| formula | case | theory | remark | result |
|---|---|---|---|---|
| one chlorine atom introduced into the amorphous Ru70Ta30 structure | mean over cells, without zero-point energy | PBEsol on rescaled r2SCAN geometries | not checked against measurements; an unconverged hop may be higher; for H in metallic glasses such barriers are mostly above the measured ones; a learned potential made the glass | energy barrier to permeation per permeating atom measured from gas-phase Cl2 2.58 eV |
| one helium atom introduced into the amorphous W2N structure | in one cell, at the highest saddle of the easiest endless path, with nearby atoms W 1.74, N 1.86, N 1.98 Å away, without zero-point energy | r2SCAN | not checked against measurements; for H in metallic glasses such barriers are mostly above the measured ones; a learned potential made the glass | permeation activation energy E_perm per helium atom, from the gas phase 4.34 eV; diffusion barrier 3.51 eV |
| one chlorine atom introduced into the amorphous W64B20N16 structure | mean over cells, without zero-point energy | RPBE on rescaled r2SCAN geometries | not checked against measurements; an unconverged hop may be higher; leaves out a cell with no converged saddle; for H in metallic glasses such barriers are mostly above the measured ones; a learned potential made the glass | energy barrier to permeation per permeating atom measured from gas-phase Cl2 5.36 eV |
| an extra F atom in amorphous Ti42C17N41 | in one cell, at the highest saddle of the easiest endless path, with nearby atoms Ti 1.97, Ti 2.23, N 2.37 Å away, without zero-point energy | r2SCAN | not checked against measurements; for H in metallic glasses such barriers are mostly above the measured ones; a learned potential made the glass | energy barrier to permeation per permeating atom measured from gas-phase F2 -1.95 eV; diffusion barrier 2.61 eV |
| one oxygen atom introduced into the amorphous Ru80P20 structure | mean over cells, without zero-point energy | PBEsol on rescaled r2SCAN geometries | not checked against measurements; for H in metallic glasses such barriers are mostly above the measured ones; a learned potential made the glass | per-atom activation energy of the permeation coefficient with spin-triplet O2 gas as the reference 0.73 eV |
| one helium atom introduced into the amorphous WN structure | mean over cells, without zero-point energy | RPBE on rescaled r2SCAN geometries | not checked against measurements; for H in metallic glasses such barriers are mostly above the measured ones; a learned potential made the glass | permeation activation energy E_perm per helium atom, from the gas phase 3.83 eV; diffusion barrier 2.88 eV |
| one oxygen atom introduced into the amorphous VN structure | begun with parallel moments, in one cell, at the highest saddle of the easiest endless path, with nearby atoms V 1.85, V 1.94, V 1.98, V 2.13, V 2.17 Å away, without zero-point energy | r2SCAN on rescaled PBEsol geometries | not checked against measurements; this functional tends to overestimate metals' moments; for H in metallic glasses such barriers are mostly above the measured ones; a learned potential made the glass | per-atom activation energy of the permeation coefficient with spin-triplet O2 gas as the reference -0.18 eV |
| one hydrogen atom introduced into the amorphous Ti42C17N41 structure | in one cell, at the highest saddle of the easiest endless path, with nearby atoms C 1.43, C 1.52, Ti 1.87, Ti 1.95 Å away, without zero-point energy | r2SCAN | not checked against measurements; for H in metallic glasses such barriers are mostly above the measured ones; a learned potential made the glass | energy barrier to permeation per permeating atom measured from gas-phase H2 1.24 eV; diffusion barrier 1.78 eV |
| an extra N atom in amorphous Ta50N32O18 | in one cell, at the highest saddle of the easiest endless path, with nearby atoms Ta 1.95, Ta 1.96, Ta 2.02, Ta 2.15 Å away, without zero-point energy | r2SCAN | not checked against measurements; exchange with the host's own atoms wasn't searched, and may be easier; for H in metallic glasses such barriers are mostly above the measured ones; a learned potential made the glass | energy barrier to permeation per permeating atom measured from gas-phase N2 0.65 eV |
| an extra Ar atom in amorphous Ti35Si22N43 | mean over cells, without zero-point energy | r2SCAN | not checked against measurements; leaves out a cell with no converged saddle; for H in metallic glasses such barriers are mostly above the measured ones; a learned potential made the glass | permeation activation energy E_perm per argon atom, from the gas phase 7.53 eV |
| one carbon atom introduced into the amorphous WN structure | in one cell, at the highest saddle of the easiest endless path, with nearby atoms W 1.92, N 1.94, W 1.98, W 2.14 Å away, without zero-point energy | PBEsol on rescaled r2SCAN geometries | not checked against measurements; a cell of the glass isn't fully settled; the settled glass's own saddles weren't calculated, which makes the barrier unsure; for H in metallic glasses such barriers are mostly above the measured ones; a learned potential made the glass | Q_perm per atom, from diamond 3.05 eV |
| one sulfur atom introduced into the amorphous Ta2N structure | in one cell, at the highest saddle of the easiest endless path, with nearby atoms Ta 2.25, Ta 2.34, Ta 2.38, Ta 2.44, Ta 2.53, Ta 2.78 Å away, without zero-point energy | RPBE on rescaled r2SCAN geometries | not checked against measurements; an unconverged hop may be higher; for H in metallic glasses such barriers are mostly above the measured ones; a learned potential made the glass | per-atom activation energy of the permeation coefficient with spin-triplet S2 gas as the reference 1.07 eV |
| one helium atom introduced into the amorphous Ru50Ta50 structure | in one cell, at the highest saddle of the easiest endless path, with nearby atoms Ta 1.81, Ta 2.08, Ru 2.27 Å away, without zero-point energy | RPBE on rescaled r2SCAN geometries | not checked against measurements; for H in metallic glasses such barriers are mostly above the measured ones; a learned potential made the glass | permeation activation energy E_perm per helium atom, from the gas phase 4.13 eV; diffusion barrier 1.60 eV |
| one bromine atom introduced into the amorphous W2N structure | in one cell, at the highest saddle of the easiest endless path, with nearby atoms W 2.37, W 2.38, W 2.43, N 2.46, N 2.50, W 2.92, W 3.00 Å away, without zero-point energy | RPBE on rescaled r2SCAN geometries | not checked against measurements; the glass itself settled at a saddle, which makes this unsure; an unconverged hop may be higher; for H in metallic glasses such barriers are mostly above the measured ones; a learned potential made the glass | energy barrier to permeation per permeating atom measured from gas-phase Br2 5.64 eV |
| one boron atom introduced into the amorphous Ti37Al27C36 structure | mean over cells, without zero-point energy | r2SCAN | not checked against measurements; for H in metallic glasses such barriers are mostly above the measured ones; a learned potential made the glass | permeation activation energy per atom, referred to the α-rhombohedral B reference state 1.47 eV |
| one fluorine atom introduced into the amorphous WN structure | mean over cells, without zero-point energy | r2SCAN | not checked against measurements; a cell of the glass isn't fully settled; the settled glass's own saddles weren't calculated, which makes the barrier unsure; for H in metallic glasses such barriers are mostly above the measured ones; a learned potential made the glass | energy barrier to permeation per permeating atom measured from gas-phase F2 -0.06 eV |
| an extra Br atom in amorphous Ta36Si14N50 | in one cell, at the highest saddle of the easiest endless path, with nearby atoms Si 2.30, Ta 2.48, N 2.53, Ta 2.60, N 2.63, Ta 2.70, Ta 3.01 Å away, without zero-point energy | r2SCAN | not checked against measurements; for H in metallic glasses such barriers are mostly above the measured ones; a learned potential made the glass | energy barrier to permeation per permeating atom measured from gas-phase Br2 4.56 eV |
| one argon atom introduced into the amorphous Ta36Si14N50 structure | mean over cells, without zero-point energy | r2SCAN | not checked against measurements; one hop may have a higher saddle; the chain of hops may not join up in DFT; leaves out a cell with no converged saddle; for H in metallic glasses such barriers are mostly above the measured ones; a learned potential made the glass | permeation activation energy E_perm per argon atom, from the gas phase 8.04 eV |